First-principles data

r2SCAN+rVV10 predicts that the etch step (*Si)Ge(OH)3 + H2O(g) + H2O(g) → *SiH + Ge(OH)4(g) + H2O(g) (H2O breaking the last Ge-Si back bond, with a second H2O as the proton's relay; once the site has reacted with 2 H2O) on Si0.5Ge0.5(100)-(2×1):H (one H per dimer atom) (at the Ge that starts bonded to O at 1.78, O at 1.79, O at 1.80 and Si at 2.39 Å, whose 2.39 Å bond breaks, 1.22 nm² cell) (remark: may include the relief of strain in an etched pit; one random arrangement of the alloy) has a ZPVE term in ΔE_r (sep. reactants → sep. products) of -0.02 eV.